Rb2PdH4 in #136
functional: GGA-PBEsol
static dielectric constant ε0: 6.0

KRb3Cl4F4 in #38
functional: GGA-PBEsol
static dielectric constant ε0: 8.6